Within DD-PBE0 on HSE06 geometries, C on N's site next to Zr on Al's site in wurtzite AlN in P63mc (charge +1, spin 1/2, about C3v symmetry, nucleus: Al with 3 N at 1.87 to 1.89 Å and 1 C at 1.97 Å, 1.97 Å from the atom with the most spin, mean of 3 alike) (remark: the isotropic part lacks core polarization) is found to have an isotropic ²⁷Al HFCC of -23.0 MHz and an axial part b of the aluminum-27 hyperfine interaction (A∥ = A$_{iso}$ + 2b) of 1.79 MHz.
Within HSE06, a C-on-O substitution next to a C-on-O substitution in sapphire (Al$_{2}$O$_{3}$) (charge 0, spin 1, about C1 symmetry, nucleus: Al with 5 O at 1.87 to 2.02 Å and 1 C at 1.97 Å, 2.78 Å from the atom with the most spin) (remark: the isotropic part lacks core polarization) is found to have an isotropic ²⁷Al HFCC of 91.3 MHz and an axial part b of the aluminum-27 hyperfine interaction (A∥ = A$_{iso}$ + 2b) of 5.74 MHz.